- AlBAs2 in Cm, #8: PET-MAD-S 1.6 (machine-learned potential) volume 19 Å³ per atom